DFT results

formula; space group; system; method; remark; result; measured
wurtzite AlAs; -; +3% biaxial strain in the (0001) plane, other dimensions held; GGA-PBEsol; -; calculated band gap Eg 1.22 eV; unstrained AlAs (F-43m): band gap 2.16 eV (298 K)
O6PbSrTi2; P4/mmm; -1% biaxial strain in the (001) plane; r2SCAN+rVV10; doubtful; orientationally averaged effective hole mass (harmonic average) 0.841 m₀; -
Nb4Zn3Al6Si3; Pmm2; -; GGA-PBEsol; -; ΔHf -0.37 eV/atom; -
ordered Ge1.5Si1.5N4; P-6; +3.6% biaxial strain in the (0001) plane, other dimensions held; PBE0@PBE; -; calculated band gap Eg 4.18 eV; -